Simulation summary

Ca2 Mg1 O6 Ta1 (P2₁/c) by DFT-r2SCAN -> magnetization 0.097 T, spin polarization of the density of states at the Fermi level -100 %
Fr1 Se4 Y1 (P4/nbm) by r2SCAN+rVV10 -> convex hull distance ΔE_hull 0.0 meV per atom, mass density 5.83 g/cm^3, formation energy with SOC -1.358 eV atom⁻¹